RbKS [F-43m] / HSE06 / calculated smallest direct gap: 3.384 eV
MnGaSi [I4/mmm], (001) biaxial strain, ε = +1% / PBEsol / density of states within about 0.2 eV of the Fermi level: 0.638 states/eV per atom / energy relative to the unstrained cell: 2.308 meV/atom / mean in-plane stress, positive in tension: 2.906 GPa